DFT results

the net deposition reaction MoBr<sub>4</sub> (g) + 3⁄2 H<sub>2</sub> (g) -> Mo (s) + 1⁄2 Br<sub>2</sub> (g) + 3 HBr (g) was studied in RPBE//rev-vdW-DF2 (remark: this method missed its lab check, putting depositions too far uphill), where its ΔE<sub>el</sub> for the reaction equals 1.52 eV, its free energy of reaction, ΔG<sub>r</sub>, at 200 °C and a partial pressure of 1 bar for each gas equals 0.91 eV, its free energy of reaction, ΔG<sub>r</sub>, at 300 °C and a partial pressure of 1 bar for each gas equals 0.79 eV and its free energy of reaction, ΔG<sub>r</sub>, at 400 °C and a partial pressure of 1 bar for each gas equals 0.68 eV. Within RPBE//rev-vdW-DF2, the reaction ScCp3(g) + 9/2 SiH2I2(g) → ScSi(s) + 7/2 SiI2(g) + 15/2 C2H2(g) + 9/2 H2(g) + 2 I(g) (remark: this method missed its lab check, putting depositions too far uphill) is found to have a ΔE<sub>el</sub> for the reaction of 22.81 eV, a free energy of reaction, ΔG<sub>r</sub>, at 200 °C and a partial pressure of 1 bar for each gas of 13.36 eV, a free energy of reaction, ΔG<sub>r</sub>, at 300 °C and a partial pressure of 1 bar for each gas of 11.59 eV and a free energy of reaction, ΔG<sub>r</sub>, at 400 °C and a partial pressure of 1 bar for each gas of 9.81 eV. the reaction W((CH3)3CN)2(N(CH3)2)2(g) + 6 O2(g) → W(s) + 12 CO(g) + 15 H2(g) + 2 N2(g) was studied in rev-vdW-DF2 (remark: this method missed its lab check, putting depositions too far uphill), where its ΔE<sub>el</sub> for the reaction equals -2.82 eV, its free energy of reaction, ΔG<sub>r</sub>, at 200 °C and a partial pressure of 1 bar for each gas equals -20.84 eV, its free energy of reaction, ΔG<sub>r</sub>, at 300 °C and a partial pressure of 1 bar for each gas equals -23.84 eV and its free energy of reaction, ΔG<sub>r</sub>, at 400 °C and a partial pressure of 1 bar for each gas equals -26.86 eV. Within r2SCAN+rVV10//rev-vdW-DF2, the reaction Ni(CH2CHCH2)Cp(g) + 16 H2O(g) → Ni(s) + 8 CO2(g) + 21 H2(g) (remark: this method missed its lab check, putting depositions too far uphill) is found to have a ΔE<sub>el</sub> for the reaction of 7.69 eV, a free energy of reaction, ΔG<sub>r</sub>, at 200 °C and a partial pressure of 1 bar for each gas of -1.82 eV, a free energy of reaction, ΔG<sub>r</sub>, at 300 °C and a partial pressure of 1 bar for each gas of -3.05 eV and a free energy of reaction, ΔG<sub>r</sub>, at 400 °C and a partial pressure of 1 bar for each gas of -4.34 eV. Within r2SCAN+rVV10//rev-vdW-DF2, the reaction MoH2Cp2(g) + 2/3 Si3H8(g) → MoSi2(s) + 2 CpH(g) + 8/3 H2(g) (remark: this method missed its lab check, putting depositions too far uphill) is found to have a ΔE<sub>el</sub> for the reaction of -1.61 eV, a free energy of reaction, ΔG<sub>r</sub>, at 200 °C and a partial pressure of 1 bar for each gas of -3.33 eV, a free energy of reaction, ΔG<sub>r</sub>, at 300 °C and a partial pressure of 1 bar for each gas of -3.68 eV and a free energy of reaction, ΔG<sub>r</sub>, at 400 °C and a partial pressure of 1 bar for each gas of -4.03 eV. the reaction Co(iPr-amd)2(g) + CH3CH(CH3)OH(g) → Co(s) + 2 HiPr-amd(g) + CH3C(CH3)O(g) (HiPr-amd: N,N'-diisopropylacetamidine, iPr-amd: N,N'-diisopropylacetamidinate) was studied in rev-vdW-DF2 (remark: this method missed its lab check, putting depositions too far uphill), where its ΔE<sub>el</sub> for the reaction equals -1.14 eV, its free energy of reaction, ΔG<sub>r</sub>, at 200 °C and a partial pressure of 1 bar for each gas equals -2.23 eV, its free energy of reaction, ΔG<sub>r</sub>, at 300 °C and a partial pressure of 1 bar for each gas equals -2.44 eV and its free energy of reaction, ΔG<sub>r</sub>, at 400 °C and a partial pressure of 1 bar for each gas equals -2.65 eV. the reaction Ru(hfac)2(CO)2(g) + 4 N2H4(g) → Ru(s) + 6 HCN(g) + 6 CO(g) + N2(g) + 12 HF(g) (hfac: hexafluoroacetylacetonate) was studied in r2SCAN+rVV10//rev-vdW-DF2 (remark: this method missed its lab check, putting depositions too far uphill), where its ΔE<sub>el</sub> for the reaction equals 8.70 eV, its free energy of reaction, ΔG<sub>r</sub>, at 200 °C and a partial pressure of 1 bar for each gas equals -7.95 eV, its free energy of reaction, ΔG<sub>r</sub>, at 300 °C and a partial pressure of 1 bar for each gas equals -11.06 eV and its free energy of reaction, ΔG<sub>r</sub>, at 400 °C and a partial pressure of 1 bar for each gas equals -14.16 eV. Within optB88-vdW//rev-vdW-DF2, the reaction 1/2 [ScCl3]2(g) + 12 Al(CH3)2Cl(g) → Al3Sc(s) + 6 Al(CH3)Cl2(g) + 3 AlCl(g) + 18 CH3(g) (remark: this method missed its lab check, putting depositions too far uphill) is found to have a ΔE<sub>el</sub> for the reaction of 37.80 eV, a free energy of reaction, ΔG<sub>r</sub>, at 200 °C and a partial pressure of 1 bar for each gas of 27.21 eV, a free energy of reaction, ΔG<sub>r</sub>, at 300 °C and a partial pressure of 1 bar for each gas of 25.36 eV and a free energy of reaction, ΔG<sub>r</sub>, at 400 °C and a partial pressure of 1 bar for each gas of 23.52 eV. the reaction Ni(dmap)2(g) + 2 SiH3N(CH3)2(g) → NiSi2(s) + Hdmap(g) + CH3N(CH3)CH2C(CH3)O(g) + 2 HN(CH3)2(g) + 2 H2(g) (Hdmap: 1-dimethylamino-2-propanol, dmap: 1-dimethylamino-2-propoxide) was studied in rev-vdW-DF2 (remark: this method missed its lab check, putting depositions too far uphill), where its ΔE<sub>el</sub> for the reaction equals -0.78 eV, its free energy of reaction, ΔG<sub>r</sub>, at 200 °C and a partial pressure of 1 bar for each gas equals -2.99 eV, its free energy of reaction, ΔG<sub>r</sub>, at 300 °C and a partial pressure of 1 bar for each gas equals -3.45 eV and its free energy of reaction, ΔG<sub>r</sub>, at 400 °C and a partial pressure of 1 bar for each gas equals -3.90 eV.